First-principles data

| compound | symmetry | functional | energy above hull [meV/atom] | cohesive energy [eV/atom] | density [g/cm³] |
|---|---|---|---|---|---|
| C8H14ClGaN6S2 | P-1 | r2SCAN+rVV10 | 221 | 4.33 | 1.81 |